DFT results

| Crystal | Symmetry | Case | measured | Method | Remark | Result |
|---|---|---|---|---|---|---|
| tetragonal SnTiBa2O6 | P4/mmm | -1.5% biaxial strain in the (001) plane | - | DFT (PBEsol) | - | lattice parameter along the a axis 5.630 angstrom; lattice constant c 4.104 angstrom; ρ 6.856 g/cm3; mean nearest-neighbour distance 2.146 angstrom; minimum first-shell distance around Ti 1.936 angstrom; maximum first-shell Ti–neighbour separation r_max 2.052 angstrom |
| Ti2HfSe6 | - | free-standing 2D crystal | - | DFT (PBE) | - | workfunction 5.22 eV |
| tetragonal IrLaRbO4 | I4mm | +2% biaxial strain in the (100) plane | - | MACE-MPA-0 (machine-learned potential) | - | volume per atom 15.0 Å³ per atom |
| trigonal ZnCdTe2 | P3m1 | - | - | DFT (r2SCAN) | - | volume per atom 31.8 Å³ per atom |
| orthorhombic Cd4Mn4Tm3 | Immm | - | - | DFT (PBE) | - | heat of formation 0.10 eV/atom |
| trigonal Nb3Ta3C4 | P3m1 | - | - | DFT (LDA) | - | density of electronic states g(E) within roughly 0.4 eV on either side of the Fermi level 0.353 states/eV per atom |
| hexagonal ZnMg5O6 | P-6m2 | - | - | DFT (r2SCAN) | - | hole eff. mass (directional harmonic avg.) 2.885 m0 |
| orthorhombic H (hydrogen) | Cmmm | - | - | PET-OMAD-S+D3(BJ) (machine-learned potential) | doubtful: it relaxed to a cell whose proportions differ from the given one's by over 8% | volume per atom 14.3 Å³ per atom |
| Al4Sb3Bi | Cm | on the lattice of Ga4Sb3Bi | - | DFT (PBEsol) | - | me* 0.18 m0 |
| monoclinic Ge3Si5 | Cm | +1% uniaxial strain along [100] | - | Tersoff (force field) | - | E_strained − E_unstrained 1.071 meV atom⁻¹; uniaxial stress σ (positive in tension) 1.609 GPa |
| trigonal In2CS | P3m1 | +2% biaxial strain in the (0001) plane, other dimensions held | - | hybrid DFT (HSE06) | - | theoretical Eg 0.40 eV |
| orthorhombic Hf2CaO5 | Cmcm | -1.5% biaxial strain in the (001) plane | - | DFT (r2SCAN) | - | me* 0.50 m0 |
| tetragonal SnPb3Ca2Sb2 | P-4m2 | +0.75% shear strain between [110] and [001] | - | DFT (LDA) | - | theoretical Eg 0.00 eV |
| MgTiO3 (magnesium metatitanate) | - | free-standing 2D crystal | - | r²SCAN+rVV10 | - | conduction band minimum below the vacuum level 1.45 eV |
| HfTi2Si3 | Cmmm | - | - | DFT (PBE) | doubtful: it includes the strain energy of another functional's geometry | heat of formation -0.48 eV/atom |
| mullite-type Al4Bi2O9 | - | -1% biaxial strain in the (001) plane | - | PBE0@PBE | - | theoretical Eg 4.65 eV |
| rhombohedral Al5Ni2 | R-3m | +0.8% biaxial strain in the (0001) plane | - | DFT (LDA) | - | volume per atom 13.8 Å³ per atom |
| monoclinic GeSi2N4 | Pm | +0.75% biaxial strain in the (100) plane | - | DFT (PBE) | - | hole eff. mass (directional harmonic avg.) 1.173 m0; E_strained − E_unstrained 1.587 meV atom⁻¹; avg. in-plane stress (+ = tension) 3.016 GPa |
| monoclinic MoWO4 | Cm | at 3 GPa | - | PBE+D3(BJ) | - | hole eff. mass (directional harmonic avg.) 0.434 m0 |
| trigonal NbTiS3Te | P3m1 | - | - | DFT (r2SCAN) | doubtful: it includes the strain energy of another functional's geometry | heat of formation -1.09 eV/atom |
| trigonal MoZrN2 | P-3m1 | - | - | r²SCAN+rVV10 | - | density of electronic states g(E) within roughly 0.2 eV on either side of the Fermi level 0.279 states/eV per atom; mean carrier speed at the Fermi energy 3.819 10⁵ m/s |
| Bi2CdSe4 | - | free-standing 2D crystal | - | DFT (r2SCAN) | - | ionization potential 6.04 eV |
| orthorhombic InAs (indium(III) arsenide) | Immm | - | InAs (F-43m): density = 5.67 g/cm³ | DFT (PBE) | - | ρ 6.618 g/cm3; mean nearest-neighbour distance 2.876 angstrom; lattice parameter along the a axis 4.042 angstrom; unit-cell edge length b 4.092 angstrom; lattice constant c 5.757 angstrom; mean distance d_avg of the 8 nearest atoms from the As site 3.168 angstrom |
| SrTiO3 | P4mm | +1.6% biaxial strain in the (001) plane, other dimensions held | - | MACE-MPA-0 (machine-learned potential) | - | E_strained − E_unstrained 7.634 meV atom⁻¹; avg. in-plane stress (+ = tension) 5.936 GPa |
| rhombohedral Zr2SrBaO6 | R3m | +2.25% biaxial strain in the (0001) plane, other dimensions held | - | HSE06@PBE | - | theoretical minimum direct energy gap 5.028 eV |
| tetragonal Zr2GeSiO8 | I-4 | -1% biaxial strain in the (001) plane | - | DFT (PBEsol) | - | relative change in the (001) interplanar spacing 0.910 % |
| hexagonal HfC (hafnium monocarbide) | P63/mmc | started as NiAs type | - | DFT (LDA) | - | density of electronic states g(E) within roughly 0.2 eV on either side of the Fermi level 0.231 states/eV per atom; mean carrier speed at the Fermi energy 4.801 10⁵ m/s |
| hexagonal Ge3Si | P-6m2 | -2% uniaxial strain along [0001] | - | hybrid DFT (HSE06) | doubtful: the step to a band edge, which was taken from another method's bands, may not hold here | theoretical Eg 0.65 eV |
| La2NiVO6 | P4/mmm | - | - | PET-OMat-S (machine-learned potential) | - | K0 165 GPa |
| VAsBr | - | sheet, +1% biaxial strain in its plane | - | DFT (PBE) | doubtful: the smearing may have much effect on the result | ionization potential 4.04 eV |
| orthorhombic SnSiO4 | Pmma | at 3 GPa | - | DFT (r2SCAN) | - | maximum first-shell O–neighbour separation r_max 1.877 angstrom; change in cell volume -2.465 % |
| layered perovskite distrontium ruthenate | I4/mmm | - | - | PW91 | - | theoretical Eg 0.00 eV |